Task: estimate the PBEsol on HSE06 geometries result for a pair made of interstitial H and interstitial O in A-type lanthanum oxide (charge 0, spin 1/2, about Cs symmetry, nucleus: La with 7 O at 2.30 to 3.00 Å and 1 H at 2.70 Å, 2.54 Å from the atom with the most spin, mean of 2 alike) (remark: this charge is never the stable one).
Answer: atomic spin population (Voronoi partitioning) -0.006 electrons

Task: estimate the optB88-vdW on rev-vdW-DF2 geometries result for an ordered monolayer of the phosphonic acid C12H27O3P (R-PO(OH)2 → RPO3H* + ½ H2, R = dodecyl) on bare Ir(111) surface (1-molecule cell, 5.24 molecules/nm²) (remark: not checked against measurements; noisy by about 0.05 eV).
Answer: bare-surface work function Φ0 5.77 eV

Task: estimate the r²SCAN+rVV10//rev-vdW-DF2 result for CHCCHCHC/Ru(10-11) (remark: the same calculation in rev-vdW-DF2 missed its lab check).
Answer: formation energy (reference species: CH4(g), H2(g)) 4.26 eV

Task: estimate the optB88-vdW//rev-vdW-DF2 result for N,N'-dimethylacetamidinate transfer from adsorbed Al(CH3CH(CH2)CH3)(Me-amd) to the Al/Sc-terminated Al3Sc(111) surface leaving adsorbed Al(CH3CH(CH2)CH3) (Me-amd: N,N'-dimethylacetamidinate) (remark: this method puts whole depositions too far uphill).
Answer: reaction energy with each species adsorbed separately 0.07 eV

Q: What does transition-state theory on HSE06-D3(BJ)//r²SCAN+rVV10 give for the reaction Mo(CO)6 → Mo(CO)5* + CO at a full inhibitor layer of ethanol (bound by EtOH + OH* → C2H5O* + H2O; 5.4 per nm²) on amorphous Al2O3 with 7.2 OH per nm² (1.11 nm² cell, gas at 10 Pa) (remark: not checked against measurements; a higher saddle may lie on the way; a surface atom is drawn up, over an unknown barrier; an unconfirmed saddle; one patch of a glass that a learned potential made; the slab has a lower form; with estimated vibrations)?
A: The log10 of the surface reaction rate constant relative to the adsorbed state, k in s⁻¹, T = 250 °C is -17.0.

Task: estimate the PW6B95-D3(BJ)//ωB97X-D3(BJ) result for the reactant complex of the gas-phase reaction Si(CH3)3(N(CH3)2) + SiH3OH → Si(CH3)3(OSiH3) + HN(CH3)2 (singlet; second reactant: a molecular model of a lone silanol, in its smallest model; surface modeled: silica) (remark: not checked against measurements).
Answer: H − H(separated reactants) at 298 K -33.6 kJ mol⁻¹

Task: estimate the RPBE on rescaled r²SCAN geometries result for an unsupported nanowire of diameter 0.63 nm with its axis along [001], made of molybdenum disilicide [I4/mmm, #139] (18 atoms per unit cell, composition Mo6Si12, T = 300 K, transport along the wire axis) (remark: not checked against measurements).
Answer: ballistic conductance 4.54 G₀, ballistic conductance per unit area 1.12 ×10¹⁵ S/m², ballistic conductance per area normalized to the bulk value 8.61 and (σ/τ)/(σ/τ)_bulk at equal constant τ 5.90

Q: What does r²SCAN+rVV10 with PBEsol's Born charges and ε∞ give for the perovskite polymorph of NdLuO3 (stress-free Pnma structure, pseudocubic axes a ≤ b ≤ c, single domain, 0 K, constant strain)?
A: The min. principal dielectric constant (static) is 21.0, the second-largest principal static dielectric constant is 24.5 and the highest principal value of the static permittivity tensor is 28.0.

Task: estimate the r²SCAN+rVV10 result for the reaction Zn (adatom) + In (top layer) → Zn (top layer) + In (adatom) (an adatom's exchange into the top layer) on InAs(110) clean surface (in-plane supercell area 1.57 nm²) (remark: not checked against measurements).
Answer: ΔE‡ 0.94 eV and reverse activation energy 1.27 eV

Task: estimate the HSE06 at r²SCAN's lattice result for a pair made of a Si substitutional on Hf and interstitial F in monoclinic hafnium oxide (charge -1, C1 symmetry, local vibrational mode: the highest of 4, shared by the defect's Si and F) (remark: its lab check passed, but had no case like this).
Answer: harmonic frequency 1091 1/cm

Task: estimate the r²SCAN result for a Zn atom (bonded to 4 O at 1.92 to 2.46 Å) in a-In–Ga–Zn–O with cation ratio In:Ga:Zn = 1:4:1 (melt-quench model no. 1, without defects) (remark: such values missed their lab check; a learned potential made the glass; the sign means little, as η is near 1).
Answer: ⁶⁷Zn quadrupolar coupling constant C_Q 34.8 MHz and EFG asymmetry parameter η 0.96

Q: What does transition-state theory on r²SCAN+rVV10 (no better than guessing on published processes) give for the initial uptake of HfCl4 after the inhibitor acetic acid (100 Pa; a full layer wherever it stays) on bare Cu(111) compared with AlN(0001) terminated on its top Al atoms by NH2 (three sites in four) and NH3 (one site in four) (p_precursor = 10 Pa) (remark: this method missed its lab check on sticking probabilities; first steps on ideal surfaces, not a film's selectivity; this approach missed its lab check on selectivity; uptake on Cu(111) is rough)?
A: The log10 of the ratio of the uptake rate on Cu(111) to that on AlN at 150 °C is 0.0, the log10 of the ratio of the uptake rate on Cu(111) to that on AlN at 250 °C is 0.0 and the log10 of the ratio of the uptake rate on Cu(111) to that on AlN at 350 °C is 0.2.

Task: estimate the B3LYP-D4/C-PCM with 12 explicit outer waters result for the monoanion [Ce(SO4)2(OH)(H2O)3]⁻ in water solution (dodecahedral, singlet, ligand bound by 4 sulfuryl O; ligand, in any protonation state: sulfate).
Answer: mean bond length from Ce to the ligand's sulfuryl O 2.461 Å, d_avg(Ce–OH) 2.091 Å, mean Ce–O(H2O) bond length 2.465 Å, number of hydrogen bonds donated to outer-sphere water molecules 7 and no. of H-bonds accepted from outer H₂O 9

Q: What does r²SCAN give for an O atom (bonded to 1 In and 2 Zn; 3.30 Å from the defect) at an O vacancy holding one H (charge +1; as H on metal; the missing O was bonded to 1 In, 2 Ga and 1 Zn; nearest metals Ga at 1.8 Å, Zn at 2.0 Å, Ga at 2.3 Å, In at 2.6 Å and In at 3.3 Å) in a-In–Ga–Zn–O with cation ratio In:Ga:Zn = 2:1:3 (remark: not checked against measurements; a learned potential made the glass; without the cell's charged background, about 0.2 eV higher per unit of positive charge; with the core hole its sign may differ)?
A: The initial-state O 1s binding energy relative to the average for oxygen in the defect-free film is -0.23 eV and the ΔEB(O 1s, initial state) with respect to the same site in the defect-free cell is -0.14 eV.

Q: What does PBEsol give for a Ge substitutional on Co in CaF2-type cobalt disilicide (remark: not checked against measurements)?
A: The relaxation volume is 10.7 Å3, the strain derivative of the formation energy under tensile biaxial strain in the (001) plane is -101 meV/% and the strain derivative of the defect formation energy under uniaxial tension along [100] is -31 meV/%.

Task: estimate the ωB97M-V//ωB97X-D3(BJ) result for gaseous MoF2 (name: molybdenum difluoride) (remark: a ground state's spin is unsure).
Answer: Mo 4d character of the excess-electron orbital in the relaxed anion 82 %, F 2p character of the excess-electron orbital in the relaxed anion 15 % and √⟨r²⟩ of the excess-electron orbital at the anion's equilibrium structure 1.2 Å

Q: What does PBEsol give for Gd/Nb co-substituted Pca2₁ HfO2 (Gd on 3.12% of cation sites, Nb on 3.12% of cation sites) (cell and ions relaxed to zero stress, single Hf30GdNbO64 SQS cell) (remark: not checked against measurements)?
A: The mean optical dielectric constant is 5.19.

Task: estimate the r²SCAN+rVV10 result for the reaction NH2* + FC6H4NH2 → C6H5FN* + NH3 on non-crystalline Si3N4 with 4.3 surface NH2 and 4.3 surface NH per square nanometer (in-plane cell area 1.16 nm²) (remark: this method missed its lab check on barriers; its edge-sharing tetrahedra may be unusually reactive; one patch of a glass that a learned potential made; the adsorbed and transition states count from slightly different forms of the surface; the slab has a lower form).
Answer: activation energy from the adsorbed state 1.82 eV

Q: What does r²SCAN give for a Zn atom (bonded to 4 O; 2.86 Å from the defect) at an O vacancy holding one H (charge -1; as H on metal; the missing O was bonded to 3 In and 1 Zn; nearest metals In at 2.1 Å, Zn at 2.3 Å, In at 2.5 Å, In at 2.8 Å and Ga at 3.0 Å) in amorphous InGaZnO4 (remark: such values missed their lab check; a learned potential made the glass; it may ionize in a larger cell; metals trap two of the electrons, and in HSE06 such forms are almost never as stable as charge +1; includes a lasting rearrangement of the glass)?
A: The ⁶⁷Zn quadrupolar coupling constant C_Q is 18.1 MHz and the EFG asymmetry parameter η is 0.79.

Q: What does r²SCAN+rVV10 give for an isolated slab of 8 cation layers cut parallel to the (001) plane of β-Ga2O3 (space group C2/m) (hkl relative to a 12.2 Å × 3.0 Å × 5.8 Å cell, unpassivated) (remark: not checked against measurements)?
A: The mean cation Bader charge QB in cation layer 1 from the surface, averaged over the upper and lower faces is 1.89 e, the mean cation Bader charge QB in cation layer 2 from the surface, averaged over the upper and lower faces is 1.95 e, the mean cation Bader charge QB in cation layer 3 from the surface, averaged over the upper and lower faces is 1.95 e and the mean cation Bader charge QB in cation layer 4 from the surface, averaged over the upper and lower faces is 1.96 e.

Task: estimate the r²SCAN+rVV10 result for a substrate-free film of 8 cation planes cut parallel to (100) from a halite-type MgO crystal (Fm-3m) (2×2 periodicity, 2 × (oxygen exchanged for NH) on each of the two faces per 35 Å² cell) (remark: not checked against measurements).
Answer: surface stress f along the 5.92 Å cell axis (f > 0 for tension) 0.24 N/m, surface stress τ transverse to the 5.92 Å unit-cell edge (τ > 0 tensile) 0.24 N/m and magnitude of the surface shear stress along the 5.92 Å cell edge 0.00 N/m

Q: What does r²SCAN give for a Zn atom (bonded to 4 O at 1.93 to 2.02 Å) in amorphous In-Ga-Zn oxide (In:Ga:Zn = 4:2:3) (defect-free, quenched sample 6) (remark: such values missed their lab check; a learned potential made the glass; the sign means little, as η is near 1)?
A: The ⁶⁷Zn quadrupolar coupling constant C_Q is -13.9 MHz and the EFG asymmetry parameter η is 0.95.

Q: What does ωB97X-D3(BJ) give for the reactant complex of the gas-phase reaction Al(CH3CH(CH3)O)(CH3)2 + SiH3NHSiH3 → Al(N(SiH3)2)(CH3)2 + CH3CH(CH3)OH (singlet; second reactant: a molecular model of an imide bridge; surface modeled: silicon nitride)?
A: The length of the Al–O bond that is cleaved in the reaction is 1.74 Å, the Mayer bond order of the Al–O bond broken in the reaction is 1.03, the length of the H–N bond that is cleaved in the reaction is 1.02 Å, the Mayer bond order of the H–N bond broken in the reaction is 0.87, the Al–N distance (bond formed in the reaction) is 2.07 Å and the MBO(Al–N) for the bond formed during the reaction is 0.45.

Q: What does optB88-vdW//rev-vdW-DF2 give for the reaction AlHF2* → AlF2* + H* on Mo(110) (remark: the same calculation in rev-vdW-DF2 missed its lab check)?
A: The apparent activation barrier, referenced to the gas-phase reactant is -2.36 eV.